DFT results

DFT (PBEsol) predicts that the (100) surface of CoPdGe (space group P4/nmm, #129) (t_film = 8.9 Å) has an electronic density of states near the Fermi level (within about 0.2 eV) of 0.971 states/eV per atom, a spin polarization around the Fermi energy of -51.55 % and a largest single-site spin moment (m_max) of 1.134 μ_B.
r2SCAN meta-GGA predicts that the (11-20) surface of CuCrS2 (space group R3m) (5.2 Å film) has a largest single-site spin moment (m_max) of 3.023 μ_B.